First-principles data

At the DFT-r2SCAN level, a neutral H interstitial in Ti3NTe (Cmcm) (30 atoms per supercell) shows a N(E) within ~0.4 eV of E_F of 0.649 states/eV per atom.
According to GAM, a Zr atom occupying a Pt lattice site in Cu3Au-type TiPt3 (1/24 substitution) (remark: doubtful) has a N(E) within ~0.4 eV of E_F of 0.694 states/eV per atom.
At the DFT-HSE06 level, Zr2S3 (R-3) shows a N(E) within ~0.4 eV of E_F of 0.329 states/eV per atom.
According to MS-B86bl, the neutral Cu vacancy in Nb5Pt4Cu (P4/mmm) (40 atoms per supercell) (remark: doubtful) has a N(E) within ~0.4 eV of E_F of 0.760 states/eV per atom.
At the DFT-r2SCAN level, a La atom occupying a Hf lattice site (13-fold site) in Hf5Te4 (I4/m) (6.67% La doping) shows a N(E) within ~0.4 eV of E_F of 0.604 states/eV per atom.
According to DFT (LDA), a Ti atom occupying a Zr lattice site (next to 6 Al, 7 Au and 1 Ni) in Zr2NiAu3Al2 (P3m1) (25% Ti doping) has a N(E) within ~0.4 eV of E_F of 0.537 states/eV per atom.
At the DFT-PBEsol level, Y2Cu7Al (P-4m2) shows a N(E) within ~0.4 eV of E_F of 0.521 states/eV per atom.
At the DFT-r2SCAN level, In7AsSb6 (Cm) shows a N(E) within ~0.4 eV of E_F of 0.061 states/eV per atom.
At the DFT-HSE06 level, a Sn atom occupying a Bi lattice site in Cu2InBi2Se2O4 (I4/mmm) (1/8 substitution) shows a N(E) within ~0.4 eV of E_F of 0.169 states/eV per atom.
At the DFT-PBEsol level, a Zr atom occupying a Sc lattice site in ScNb2Al (P4/mmm) (1/8 substitution) shows a N(E) within ~0.4 eV of E_F of 0.872 states/eV per atom.
According to DFT (LDA), a Sb atom occupying a Ti lattice site in Ti2InN MAX phase (1/16 substitution) has a N(E) within ~0.4 eV of E_F of 0.565 states/eV per atom.
According to DFT-HSE06, the neutral Au vacancy in NbMnAu2 (P4/mmm) (32 atoms per supercell) has a N(E) within ~0.4 eV of E_F of 0.462 states/eV per atom, a total spin moment m_s of the cell of 0.000 μ_B and a largest local spin magnetic moment μ_spin of 4.455 μ_B.
At the WC level, an O atom occupying a P lattice site in BaPd2P4 (I4/mmm) (1/16 substitution) shows a N(E) within ~0.4 eV of E_F of 0.265 states/eV per atom.
According to DFT-PBEsol, a neutral Pd vacancy (site 3 of 5) in Pd14SnSb (P4/mmm) (32-atom cell) has a N(E) within ~0.4 eV of E_F of 1.013 states/eV per atom.
According to TM, a Hf atom occupying an Au lattice site in purple plague (AuAl2) (Fm-3m) (6.25% Hf doping) (remark: doubtful: the k-mesh, or the interpolation on it, may be too coarse) has a N(E) within ~0.4 eV of E_F of 0.315 states/eV per atom.
According to DFT (LDA), the neutral Hf vacancy (site 1 of 2) in Hf3Ta2C5 (C2/m) (30 atoms per supercell) has a N(E) within ~0.4 eV of E_F of 0.197 states/eV per atom.